Simulation summary

We ran Boltzmann equation in r²SCAN, with Os's mass set to 101.1 on OsSn (space group P213) (temperature: 300, mass of: Os, mass: 101.1) and found that its share of κ_lat due to interband phonon tunnelling at room temperature (r2SCAN, Boltzmann equation, mass substitution on one element) is 4.00 %, its four-phonon contribution to the total scattering rate of heat-carrying phonons at room temperature with one element's mass modified (BTE, r2SCAN) is 5.0 %, its Λ_50 at room temperature (phonon BTE, r2SCAN, mass of one element changed) is 17.3 nm, its lattice thermal conductivity along the a axis at room temperature from the Boltzmann transport equation in r2SCAN with the atomic mass of one element changed is 4.43 W m-1 K-1, its b-axis lattice thermal conductivity at room temperature (BTE, r2SCAN) with the atomic mass of one element changed is 4.43 W m-1 K-1 and its phonon thermal conductivity in the c direction at room temperature from the BTE with r2SCAN force constants and one element assigned a different mass is 4.43 W m-1 K-1. We ran Boltzmann equation in r²SCAN, with Rb's mass set to 300 on Rb2PtC2 (space group P-3m1) (temperature: 300, grain: 20, mass of: Rb, mass: 300.0) and found that its share of κ_lat due to interband phonon tunnelling at room temperature (r2SCAN, Boltzmann equation, mass substitution on one element) is 1.30 %, its four-phonon contribution to the total scattering rate of heat-carrying phonons at room temperature with one element's mass modified (BTE, r2SCAN) is 17.5 %, its Λ_50 at room temperature (phonon BTE, r2SCAN, mass of one element changed) is 26.9 nm, its lattice thermal conductivity along the a axis at room temperature from the Boltzmann transport equation in r2SCAN with the atomic mass of one element changed is 1.20 W m-1 K-1, its b-axis lattice thermal conductivity at room temperature (BTE, r2SCAN) with the atomic mass of one element changed is 1.20 W m-1 K-1 and its phonon thermal conductivity in the c direction at room temperature from the BTE with r2SCAN force constants and one element assigned a different mass is 19.23 W m-1 K-1. When orthorhombic SiAs2 (space group Pbam) (temperature: 300, mass of: Si, mass: 72.6) is calculated with Boltzmann equation in r²SCAN+rVV10, with Si's mass set to 72.6, the share of κ_lat due to interband phonon tunnelling at room temperature (r2SCAN, Boltzmann equation, mass substitution on one element) is 0.43 %, the four-phonon contribution to the total scattering rate of heat-carrying phonons at room temperature with one element's mass modified (BTE, r2SCAN) is 8.0 %, the Λ_50 at room temperature (phonon BTE, r2SCAN, mass of one element changed) is 83.3 nm, the lattice thermal conductivity along the a axis at room temperature from the Boltzmann transport equation in r2SCAN with the atomic mass of one element changed is 5.33 W m-1 K-1, the b-axis lattice thermal conductivity at room temperature (BTE, r2SCAN) with the atomic mass of one element changed is 1.65 W m-1 K-1 and the phonon thermal conductivity in the c direction at room temperature from the BTE with r2SCAN force constants and one element assigned a different mass is 37.14 W m-1 K-1. We ran Boltzmann equation in r²SCAN, with Sn's mass set to 72.6 on Cu₂CdSnSeS₃ (space group Cm) (temperature: 300, mass of: Sn, mass: 72.6) and found that its share of κ_lat due to interband phonon tunnelling at room temperature (r2SCAN, Boltzmann equation, mass substitution on one element) is 2.19 %, its four-phonon contribution to the total scattering rate of heat-carrying phonons at room temperature with one element's mass modified (BTE, r2SCAN) is 18.5 %, its Λ_50 at room temperature (phonon BTE, r2SCAN, mass of one element changed) is 159.5 nm, its lattice thermal conductivity along the a axis at room temperature from the Boltzmann transport equation in r2SCAN with the atomic mass of one element changed is 5.21 W m-1 K-1, its b-axis lattice thermal conductivity at room temperature (BTE, r2SCAN) with the atomic mass of one element changed is 4.35 W m-1 K-1 and its phonon thermal conductivity in the c direction at room temperature from the BTE with r2SCAN force constants and one element assigned a different mass is 4.34 W m-1 K-1. We ran Boltzmann equation in r²SCAN, with Ti's mass set to 5 on Ti₂SnO₆ (space group P3̄1m) (temperature: 300, mass of: Ti, mass: 5.0) and found that its share of κ_lat due to interband phonon tunnelling at room temperature (r2SCAN, Boltzmann equation, mass substitution on one element) is 6.39 %, its four-phonon contribution to the total scattering rate of heat-carrying phonons at room temperature with one element's mass modified (BTE, r2SCAN) is 6.7 %, its Λ_50 at room temperature (phonon BTE, r2SCAN, mass of one element changed) is 73.6 nm, its lattice thermal conductivity along the a axis at room temperature from the Boltzmann transport equation in r2SCAN with the atomic mass of one element changed is 11.32 W m-1 K-1, its b-axis lattice thermal conductivity at room temperature (BTE, r2SCAN) with the atomic mass of one element changed is 11.32 W m-1 K-1 and its phonon thermal conductivity in the c direction at room temperature from the BTE with r2SCAN force constants and one element assigned a different mass is 11.60 W m-1 K-1. When In2GeS (space group I-42d) (temperature: 300, mass of: S, mass: 79.0) is calculated with Boltzmann equation in r²SCAN+rVV10, with S's mass set to 79, the share of κ_lat due to interband phonon tunnelling at room temperature (r2SCAN, Boltzmann equation, mass substitution on one element) is 1.95 %, the four-phonon contribution to the total scattering rate of heat-carrying phonons at room temperature with one element's mass modified (BTE, r2SCAN) is 17.5 %, the Λ_50 at room temperature (phonon BTE, r2SCAN, mass of one element changed) is 99.6 nm, the lattice thermal conductivity along the a axis at room temperature from the Boltzmann transport equation in r2SCAN with the atomic mass of one element changed is 6.80 W m-1 K-1, the b-axis lattice thermal conductivity at room temperature (BTE, r2SCAN) with the atomic mass of one element changed is 6.80 W m-1 K-1 and the phonon thermal conductivity in the c direction at room temperature from the BTE with r2SCAN force constants and one element assigned a different mass is 6.50 W m-1 K-1. When CdBeSe2 (space group I-42d) (temperature: 300, mass of: Cd, mass: 200.6) is calculated with Boltzmann equation in r²SCAN, with Cd's mass set to 200.6, the share of κ_lat due to interband phonon tunnelling at room temperature (r2SCAN, Boltzmann equation, mass substitution on one element) is 1.69 %, the four-phonon contribution to the total scattering rate of heat-carrying phonons at room temperature with one element's mass modified (BTE, r2SCAN) is 10.4 %, the Λ_50 at room temperature (phonon BTE, r2SCAN, mass of one element changed) is 214.7 nm, the lattice thermal conductivity along the a axis at room temperature from the Boltzmann transport equation in r2SCAN with the atomic mass of one element changed is 5.74 W m-1 K-1, the b-axis lattice thermal conductivity at room temperature (BTE, r2SCAN) with the atomic mass of one element changed is 5.74 W m-1 K-1 and the phonon thermal conductivity in the c direction at room temperature from the BTE with r2SCAN force constants and one element assigned a different mass is 4.80 W m-1 K-1. When PbCu₂O₂ (space group C2/c) (temperature: 300, mass of: Cu, mass: 197.0) is calculated with Boltzmann equation in r²SCAN, with Cu's mass set to 197, the share of κ_lat due to interband phonon tunnelling at room temperature (r2SCAN, Boltzmann equation, mass substitution on one element) is 5.32 %, the four-phonon contribution to the total scattering rate of heat-carrying phonons at room temperature with one element's mass modified (BTE, r2SCAN) is 23.1 %, the Λ_50 at room temperature (phonon BTE, r2SCAN, mass of one element changed) is 11.9 nm, the lattice thermal conductivity along the a axis at room temperature from the Boltzmann transport equation in r2SCAN with the atomic mass of one element changed is 2.96 W m-1 K-1, the b-axis lattice thermal conductivity at room temperature (BTE, r2SCAN) with the atomic mass of one element changed is 2.08 W m-1 K-1 and the phonon thermal conductivity in the c direction at room temperature from the BTE with r2SCAN force constants and one element assigned a different mass is 2.88 W m-1 K-1. We ran Boltzmann equation in r²SCAN, with Cd's mass set to 200.6 on MgCdSi2P4 (space group I-4) (temperature: 300, mass of: Cd, mass: 200.6) and found that its share of κ_lat due to interband phonon tunnelling at room temperature (r2SCAN, Boltzmann equation, mass substitution on one element) is 0.86 %, its four-phonon contribution to the total scattering rate of heat-carrying phonons at room temperature with one element's mass modified (BTE, r2SCAN) is 7.7 %, its Λ_50 at room temperature (phonon BTE, r2SCAN, mass of one element changed) is 376.1 nm, its lattice thermal conductivity along the a axis at room temperature from the Boltzmann transport equation in r2SCAN with the atomic mass of one element changed is 12.22 W m-1 K-1, its b-axis lattice thermal conductivity at room temperature (BTE, r2SCAN) with the atomic mass of one element changed is 12.22 W m-1 K-1 and its phonon thermal conductivity in the c direction at room temperature from the BTE with r2SCAN force constants and one element assigned a different mass is 10.92 W m-1 K-1. We ran Boltzmann equation in r²SCAN, with Mg's mass set to 121.8 on magnesium antimonate (space group P4₂/mnm) (temperature: 300, mass of: Mg, mass: 121.8) and found that its share of κ_lat due to interband phonon tunnelling at room temperature (r2SCAN, Boltzmann equation, mass substitution on one element) is 0.93 %, its four-phonon contribution to the total scattering rate of heat-carrying phonons at room temperature with one element's mass modified (BTE, r2SCAN) is 3.8 %, its Λ_50 at room temperature (phonon BTE, r2SCAN, mass of one element changed) is 110.1 nm, its lattice thermal conductivity along the a axis at room temperature from the Boltzmann transport equation in r2SCAN with the atomic mass of one element changed is 25.30 W m-1 K-1, its b-axis lattice thermal conductivity at room temperature (BTE, r2SCAN) with the atomic mass of one element changed is 25.30 W m-1 K-1 and its phonon thermal conductivity in the c direction at room temperature from the BTE with r2SCAN force constants and one element assigned a different mass is 27.91 W m-1 K-1. We ran Boltzmann equation in r²SCAN, with Er's mass set to 88.9 on ErBiO₃ (space group Pnma) (temperature: 300, mass of: Er, mass: 88.9) and found that its share of κ_lat due to interband phonon tunnelling at room temperature (r2SCAN, Boltzmann equation, mass substitution on one element) is 8.59 %, its four-phonon contribution to the total scattering rate of heat-carrying phonons at room temperature with one element's mass modified (BTE, r2SCAN) is 9.6 %, its Λ_50 at room temperature (phonon BTE, r2SCAN, mass of one element changed) is 30.5 nm, its lattice thermal conductivity along the a axis at room temperature from the Boltzmann transport equation in r2SCAN with the atomic mass of one element changed is 4.49 W m-1 K-1, its b-axis lattice thermal conductivity at room temperature (BTE, r2SCAN) with the atomic mass of one element changed is 4.29 W m-1 K-1 and its phonon thermal conductivity in the c direction at room temperature from the BTE with r2SCAN force constants and one element assigned a different mass is 4.94 W m-1 K-1. We ran Boltzmann equation in r²SCAN, with Ba's mass set to 40 on Ba2HfO4 (space group I4/mmm) (temperature: 300, mass of: Ba, mass: 40.0) and found that its share of κ_lat due to interband phonon tunnelling at room temperature (r2SCAN, Boltzmann equation, mass substitution on one element) is 6.16 %, its four-phonon contribution to the total scattering rate of heat-carrying phonons at room temperature with one element's mass modified (BTE, r2SCAN) is 13.1 %, its Λ_50 at room temperature (phonon BTE, r2SCAN, mass of one element changed) is 24.6 nm, its lattice thermal conductivity along the a axis at room temperature from the Boltzmann transport equation in r2SCAN with the atomic mass of one element changed is 6.63 W m-1 K-1, its b-axis lattice thermal conductivity at room temperature (BTE, r2SCAN) with the atomic mass of one element changed is 6.63 W m-1 K-1 and its phonon thermal conductivity in the c direction at room temperature from the BTE with r2SCAN force constants and one element assigned a different mass is 4.49 W m-1 K-1. We ran Boltzmann equation in r²SCAN, with Hg's mass set to 112.4 on Mg2HgCdSe4 (space group I-42m) (temperature: 300, mass of: Hg, mass: 112.4) and found that its share of κ_lat due to interband phonon tunnelling at room temperature (r2SCAN, Boltzmann equation, mass substitution on one element) is 3.73 %, its four-phonon contribution to the total scattering rate of heat-carrying phonons at room temperature with one element's mass modified (BTE, r2SCAN) is 27.8 %, its Λ_50 at room temperature (phonon BTE, r2SCAN, mass of one element changed) is 37.5 nm, its lattice thermal conductivity along the a axis at room temperature from the Boltzmann transport equation in r2SCAN with the atomic mass of one element changed is 3.24 W m-1 K-1, its b-axis lattice thermal conductivity at room temperature (BTE, r2SCAN) with the atomic mass of one element changed is 3.24 W m-1 K-1 and its phonon thermal conductivity in the c direction at room temperature from the BTE with r2SCAN force constants and one element assigned a different mass is 2.16 W m-1 K-1. We ran Boltzmann equation in r²SCAN, with Cd's mass set to 65.4 on spinel cadmium indate (temperature: 300, mass of: Cd, mass: 65.4) and found that its share of κ_lat due to interband phonon tunnelling at room temperature (r2SCAN, Boltzmann equation, mass substitution on one element) is 2.39 %, its four-phonon contribution to the total scattering rate of heat-carrying phonons at room temperature with one element's mass modified (BTE, r2SCAN) is 5.6 %, its Λ_50 at room temperature (phonon BTE, r2SCAN, mass of one element changed) is 178.1 nm, its lattice thermal conductivity along the a axis at room temperature from the Boltzmann transport equation in r2SCAN with the atomic mass of one element changed is 18.39 W m-1 K-1, its b-axis lattice thermal conductivity at room temperature (BTE, r2SCAN) with the atomic mass of one element changed is 18.39 W m-1 K-1 and its phonon thermal conductivity in the c direction at room temperature from the BTE with r2SCAN force constants and one element assigned a different mass is 18.39 W m-1 K-1. We ran Boltzmann equation in r²SCAN, with Al's mass set to 69.7 on chalcopyrite copper aluminum disulfide (space group I4̄2d) (temperature: 300, mass of: Al, mass: 69.7) and found that its share of κ_lat due to interband phonon tunnelling at room temperature (r2SCAN, Boltzmann equation, mass substitution on one element) is 1.50 %, its four-phonon contribution to the total scattering rate of heat-carrying phonons at room temperature with one element's mass modified (BTE, r2SCAN) is 14.9 %, its Λ_50 at room temperature (phonon BTE, r2SCAN, mass of one element changed) is 185.4 nm, its lattice thermal conductivity along the a axis at room temperature from the Boltzmann transport equation in r2SCAN with the atomic mass of one element changed is 9.54 W m-1 K-1, its b-axis lattice thermal conductivity at room temperature (BTE, r2SCAN) with the atomic mass of one element changed is 9.54 W m-1 K-1 and its phonon thermal conductivity in the c direction at room temperature from the BTE with r2SCAN force constants and one element assigned a different mass is 10.21 W m-1 K-1. We ran Boltzmann equation in r²SCAN+rVV10, with S's mass set to 79 on Mg₄Te₃S (space group P4̄m2) (temperature: 300, grain: 20, mass of: S, mass: 79.0) and found that its share of κ_lat due to interband phonon tunnelling at room temperature (r2SCAN, Boltzmann equation, mass substitution on one element) is 0.73 %, its four-phonon contribution to the total scattering rate of heat-carrying phonons at room temperature with one element's mass modified (BTE, r2SCAN) is 15.1 %, its Λ_50 at room temperature (phonon BTE, r2SCAN, mass of one element changed) is 77.3 nm, its lattice thermal conductivity along the a axis at room temperature from the Boltzmann transport equation in r2SCAN with the atomic mass of one element changed is 9.63 W m-1 K-1, its b-axis lattice thermal conductivity at room temperature (BTE, r2SCAN) with the atomic mass of one element changed is 9.63 W m-1 K-1 and its phonon thermal conductivity in the c direction at room temperature from the BTE with r2SCAN force constants and one element assigned a different mass is 7.04 W m-1 K-1.